crystal, space group, system, method, remark, electronic DOS in a window of about ±0.2 eV centered on the Fermi energy [states/eV per atom]
TiRu5Si4, P4/mmm, "(101) surface, 5.8-Å-thick slab", HISS, -, 0.346
RuCoGaGe, F-43m, "(110) surface, 6.2-Å-thick slab", GGA-PBEsol, -, 0.806
YTi2Ir2, I4/mmm, "(100) surface, 4.2 Å film", DFT-LDA, -, 1.172
Sc3Ru2Pt, -, "(101) thin film, ~12 Å thick ({310} of the parent cubic lattice)", rev-vdW-DF2, -, 0.489
Ni5SiSe2, I4/mmm, "nanosheet, 3L", r2SCAN+D3(BJ), -, 0.542
Sc6Zn5Sn, Cmmm, "(010) surface, 21.3-Å-thick slab", LDA (VWN), -, 1.038
GeSi6C, R3m, -, BLYP, -, 0.041
Pd8SbP2, C2/m, "(100) surface, 7.1-Å-thick slab", GGA-PBEsol, doubtful: this method may have relaxed the cell to another structure than the given one, 0.511
NiBi3, Pnma, "(010) surface, 6.1-Å-thick slab", HSE06 hybrid DFT, doubtful, 0.379
Sc6GeSe2S3, C2/m, "(010) surface, 16.8-Å-thick slab", HSEsol, -, 0.383
NbMo6, R-3m, "(0001) surface, 19.1-Å-thick slab", GGA-PBEsol, -, 0.695
TiPt5, -, "(100) thin film, slab thickness of about 10 Å", GGA-PBEsol, -, 0.794